formula, case, functional, remark, quadrupole coupling C_Q of ¹⁷O [MHz]
am-InGaZnO4, "O atom (bonded to 2 Ga and 1 Zn; 2.96 Å from the defect) at an O vacancy holding one H (charge +1; as H on metal; the missing O was bonded to 1 In, 1 Ga and 2 Zn; nearest metals Ga at 1.9 Å, In at 2.3 Å, Zn at 2.6 Å, Zn at 3.1 Å and In at 3.6 Å)", HSE06 on r2SCAN geometries, "such values missed their lab check; a learned potential made the glass; includes a lasting rearrangement of the glass; the sign means little, as η is near 1", 4.28